Simulation summary

[rev-vdW-DF2] Ru(Me-amd)2(CO)2 adsorbed on Al-terminated RuAl(100) precovered with 22.3 Ru per nm², 1.61 nm² cell, Me-amd: N,N'-dimethylacetamidinate (remark: an adsorbed state may be short-lived; the search may have missed a lower arrangement of the layer): r_max(C–C), adsorbate-internal bonds = 1.52 angstrom, r_max(C–O), adsorbate-internal bonds = 1.21 angstrom
[rev-vdW-DF2] Rh(hfac)(CO)2 adsorbed on Rh(111) precovered with 23.5 B per nm², 1.57 nm² cell, hfac: hexafluoroacetylacetonate (remark: the surface itself rearranges; the layer has a lower arrangement that the search missed; the search may have missed a lower arrangement of the layer): r_max(C–C), adsorbate-internal bonds = 1.56 angstrom, r_max(C–F), adsorbate-internal bonds = 1.36 angstrom